PBEsol on r2SCAN geometries predicts that Al on N's site (2.4 Å into the monoclinic ZrO2(010) from the electrode's outer plane; nearest its centre are Al at 0.0 Å, O at 1.8 Å and O at 1.9 Å) in a stack of MIM structure with a monoclinic ZrO2(010) dielectric and TiN(001) electrodes (remark: atoms' shifts narrowly missed their lab check; one small model of the interface; the stack has a lower, rebuilt form; includes a wider rearrangement of the stack; atoms move off their sites; the stack's own moments are left out) has an initial-state ΔBE(Zr 3d) due to the defect (single atom, higher ΔBE of 2 site types 2.9 Å from defect center) of -0.31 eV, a defect-induced Zr 3d core-level binding energy shift (initial-state approximation, single atom at 3.2 Å from the defect centre, lower-valued of 2 groups there) of 0.21 eV, an initial-state ΔBE(Zr 3d) due to the defect (single atom, higher ΔBE of 2 site types 3.2 Å from defect center) of 0.27 eV, a defect-induced initial-state Ti 2p core-level shift for one atom 3.2 Å from the defect center of -0.32 eV, a defect-induced initial-state Ti 2p core-level shift for one atom 3.3 Å from the defect center of -0.40 eV and an average initial-state Ti 2p BE shift due to the defect for 2 atoms 3.4 Å from its center of -0.32 eV.